Calculated properties

gas-phase reaction Sc(MeCp)3 → Sc(MeCp)2 + MeCp
functional: a collision-limit estimate on ωB97M-V//PBE0-D3(BJ) with Lindemann falloff
remark: not checked against measurements
upper-limit log10 k (k in s⁻¹) at 300 °C with 100 Pa of N2 as bath gas: -5.7

gas-phase reaction AlH2F → AlHF + H
functional: a collision-limit estimate on CCSD(T)//PBE0-D3(BJ) with Lindemann falloff
remark: not checked against measurements
upper-limit log10 k (k in s⁻¹) at 300 °C with 100 Pa of N2 as bath gas: -20.2

gas-phase reaction CH3C(CH3)O → CH3C(CH2)O + H
functional: a collision-limit estimate on PBE0-D3(BJ) with Lindemann falloff
remark: not checked against measurements
upper-limit log10 k (k in s⁻¹) at 300 °C with 100 Pa of N2 as bath gas: -18.4

the gas-phase reaction WOBr4 → WBr4 + O
functional: a collision-limit estimate on ωB97M(2)//PBE0-D3(BJ) with Lindemann falloff
remark: not checked against measurements
upper-limit log10 k (k in s⁻¹) at 300 °C with 100 Pa of N2 as bath gas: -36.3

gas-phase reaction Rh(Me-amd)(CO)2 → Rh(Me-amd)(CO) + CO, Me-amd: N,N'-dimethylacetamidinate
functional: a collision-limit estimate on ωB97M-V//PBE0-D3(BJ) with Lindemann falloff
remark: not checked against measurements
upper-limit log10 k (k in s⁻¹) at 300 °C with 100 Pa of N2 as bath gas: 0.1

gas-phase reaction NbH3Cp2 → NbH2Cp2 + H
functional: a collision-limit estimate on ωB97M(2)//PBE0-D3(BJ) with Lindemann falloff
remark: not checked against measurements
upper-limit log10 k (k in s⁻¹) at 300 °C with 100 Pa of N2 as bath gas: -6.6

gas-phase reaction Zn(C2H5)(acac) → Zn(C2H5) + acac, acac: acetylacetonate
functional: a collision-limit estimate on ωB97M(2)//PBE0-D3(BJ) with Lindemann falloff
remark: not checked against measurements
upper-limit log10 k (k in s⁻¹) at 300 °C with 100 Pa of N2 as bath gas: -17.3

gas-phase reaction ScCp2Cl → ScCpCl + Cp
functional: a collision-limit estimate on ωB97M(2)//PBE0-D3(BJ) with Lindemann falloff
remark: not checked against measurements
upper-limit log10 k (k in s⁻¹) at 300 °C with 100 Pa of N2 as bath gas: -18.1

gas-phase reaction Al(C2H5)2(EtCp) → Al(C2H5)2(CH3) + cyclo[C(CH2)CHCHCHCH]
functional: transition-state theory on ωB97M(2)//PBE0-D3(BJ) with Lindemann falloff
remark: the same calculation in ωB97M-V missed its lab check on main-group rates; a bond opens before this saddle, over an unknown barrier
upper-limit log10 k (k in s⁻¹) at 300 °C with 100 Pa of N2 as bath gas: -5.4

gas-phase reaction Mo(acac)3 → Mo(CH3C(O)CHC(CH2)O)(acac)2 + H, acac: acetylacetonate
functional: a collision-limit estimate on ωB97M(2)//PBE0-D3(BJ) with Lindemann falloff
remark: not checked against measurements
upper-limit log10 k (k in s⁻¹) at 300 °C with 100 Pa of N2 as bath gas: -15.0

gas-phase reaction Al(CH3CH(CH2)CH3)2(CH3O) → Al(CH3CH(CH2)CH3)(CH3O) + CH3CH(CH2)CH3
functional: a collision-limit estimate on PBE0-D3(BJ) with Lindemann falloff
remark: not checked against measurements
upper-limit log10 k (k in s⁻¹) at 300 °C with 100 Pa of N2 as bath gas: -7.8

gas-phase reaction Al(MeCp)(CH3)2 → Al(MeCp)(CH3) + CH3
functional: a collision-limit estimate on ωB97M-V//PBE0-D3(BJ) with Lindemann falloff
remark: not checked against measurements
upper-limit log10 k (k in s⁻¹) at 300 °C with 100 Pa of N2 as bath gas: -11.7

gas-phase reaction BHI2 → BI2 + H
functional: a collision-limit estimate on ωB97M-V//PBE0-D3(BJ) with Lindemann falloff
remark: not checked against measurements
upper-limit log10 k (k in s⁻¹) at 300 °C with 100 Pa of N2 as bath gas: -26.2

the gas-phase reaction Rh(EtCp)(chd) → Rh(EtCp) + chd, chd: 1,3-cyclohexadiene
functional: a collision-limit estimate on ωB97M(2)//PBE0-D3(BJ) with Lindemann falloff
remark: not checked against measurements; the products need a change of spin
upper-limit log10 k (k in s⁻¹) at 300 °C with 100 Pa of N2 as bath gas: -13.0

gas-phase reaction CH3C(CH2)OH → CH3C(CH2)O + H
functional: a collision-limit estimate on ωB97M(2)//PBE0-D3(BJ) with Lindemann falloff
remark: not checked against measurements
upper-limit log10 k (k in s⁻¹) at 300 °C with 100 Pa of N2 as bath gas: -15.1

gas-phase reaction NbI4 → NbI3 + I
functional: a collision-limit estimate on CCSD(T)//PBE0-D3(BJ) with Lindemann falloff
remark: not checked against measurements
upper-limit log10 k (k in s⁻¹) at 300 °C with 100 Pa of N2 as bath gas: -9.0